Simulation summary

At the HSE06 level, MgCd3SeTe2S in Pm shows a Γ-point frequency of the computational cell's topmost phonon branch of 329.5 cm⁻¹ and an E_mix (ref. MgCd₃SeTe₃ and MgCd₃SeS₃, both Amm2) of 28.68 meV/atom.